First-principles data

ordered InMg<sub>0.5</sub>Zn<sub>0.5</sub>SiN<sub>3</sub> in P1, #1, 1/1 SL / r2SCAN / volume per atom 12 Å^3/atom
SrCaN in P2/m, #10, 1/1 SL / r2SCAN / volume per atom 27 Å^3/atom